DFT results

Ti4Ga3Si5 [Cm] by GGA-PBEsol -> V/N 14.6 Å³ per atom
CrBiF6 [R-3, rhombohedral] by TM (remark: doubtful: it includes the strain energy of another functional's geometry) -> formation energy from the elements -2.62 eV per atom
BaLiSF [P4/nmm, tetragonal] by PET-MAD-S 1.6 (machine-learned potential) -> formation energy from the elements -2.80 eV per atom
ZrInNaF6 [P312, trigonal], on the lattice of NaInTiF6 by HISS -> calculated E_g (direct) 5.765 eV
RhIrPb2N2 [Pmmm, orthorhombic] by HISS -> calculated band gap E_g 0.00 eV
ordered Cs0.5Rb0.5Li2Bi [Pmm2, orthorhombic] by GGA-PBEsol -> formation energy from the elements -0.51 eV per atom
MoZr5N6 [P-6m2, hexagonal] by r2SCAN+SOC -> formation energy from the elements -1.57 eV per atom
CuBSSe [Cc, monoclinic] by GGA-PBEsol (remark: doubtful) -> static dielectric constant κ 10.3